First-principles data

FrCs2Bi [Fm-3m] was studied in hybrid DFT (HSE06), where its calculated band gap E$_g$ equals 0.7 eV. Within r2SCANh, LiBiO$_2$ [Ibam, No. 72] is found to have a calculated band gap E$_g$ of 3.5 eV. Within hybrid DFT (HSE06), Rb$_2$ThCl$_6$ [Fm-3m, No. 225] is found to have a calculated band gap E$_g$ of 6.4 eV. Within hybrid DFT (HSE06), Cs2LiTlCl6 [Fm-3m] is found to have a calculated band gap E$_g$ of 2.9 eV. Within hybrid DFT (HSE06), Cs$_2$AgRhCl$_6$ [Fm-3m, No. 225] is found to have a calculated band gap E$_g$ of 2.3 eV. Within DD-RSH-CAM with spin-orbit coupling, GaAlPoTe4 [I-4] is found to have a calculated band gap E$_g$ of 1.5 eV. Within hybrid DFT (HSE06), Sr$_2$Lu$_2$S$_5$ [Amm2, No. 38] is found to have a calculated band gap E$_g$ of 1.4 eV. Within DFT (r2SCAN), Sm$_5$CuBi$_3$ [P6$_3$/mcm, No. 193] (remark: 4f levels left out) is found to have a calculated band gap E$_g$ of 0.0 eV. hexagonal AgNbSe₂ [P6₃/mmc] was studied in hybrid DFT (HSE06), where its calculated band gap E$_g$ equals 0.4 eV. Cs$_2$BaTe$_2$ [P-3m1, No. 164] was studied in hybrid DFT (HSE06), where its calculated band gap E$_g$ equals 2.7 eV. Na3LiRe4O16 [P-1] was studied in hybrid DFT (HSE06), where its calculated band gap E$_g$ equals 6.1 eV. Ca3VN3 [Cmcm] was studied in r2SCAN+rVV10, where its calculated band gap E$_g$ equals 1.0 eV. Ag$_2$BrCl [P3m1, No. 156] was studied in hybrid DFT (HSE06), where its calculated band gap E$_g$ equals 2.6 eV. Li2InSb [Fm-3m] was studied in r2SCAN+rVV10, where its calculated band gap E$_g$ equals 0.0 eV. LiCdBO$_3$ [P-1, No. 2] was studied in hybrid DFT (HSE06), where its calculated band gap E$_g$ equals 4.3 eV. Within hybrid DFT (HSE06), CsH [I4/m, No. 87] is found to have a calculated band gap E$_g$ of 3.0 eV. Experiment gives CsH (Fm-3m) a band gap of 4.4 eV (at zero pressure).